Computed values

1. HZO in Pc, W-C pair (W_Hf–C_O), polar orthorhombic phase, Hf and Zr in alternate (001) planes, charge -1, spin 1/2, on the O site with 1 Hf and 2 Zr at a mean 2.11 Å, about C1 symmetry, nucleus: Zr with 6 O at 2.05 to 2.25 Å and 1 C at 2.22 Å, 3.17 Å from the atom with the most spin: DD-PBE0 on HSE06 geometries (remark: not checked against measurements) ⁹¹Zr quadrupole coupling constant C_Q 31.9 MHz
2. monoclinic zirconium oxide, F-Ga pair (F_i–Ga_Zr), charge -1, spin 1/2, about C1 symmetry, nucleus: Zr with 7 O at 2.09 to 2.29 Å and 1 F at 2.15 Å, 2.22 Å from the atom with the most spin: r²SCAN on HSE06 geometries (remark: this charge is never the stable one) ⁹¹Zr quadrupole coupling constant C_Q -26.5 MHz, Voronoi spin population of the atom -0.013 electrons